Calculated properties

PtPBr [P3m1], neutral Pt antisite on the Br site, 27-atom cell, from the pure elements | PET-OMAD-S (machine-learned potential) (remark: doubtful: it includes the strain energy of another functional's geometry) | energy of formation 2.3 eV
MoOSe [P2<sub>1</sub>3], neutral Mo antisite on the Se site, 24-atom cell, from the pure elements | PBEsol | energy of formation 2.3 eV
GaSiGe<sub>2</sub> [P1], neutral native Ge interstitial, 32-atom cell, from the pure elements | LDA (remark: doubtful) | energy of formation 0.8 eV
ordered Sn<sub>0.75</sub>Ge<sub>0.25</sub>O<sub>2</sub> [Immm], neutral Ge antisite on the Sn site (site 2 of 2), 24-atom cell, from the pure elements | PBEsol | energy of formation 0.5 eV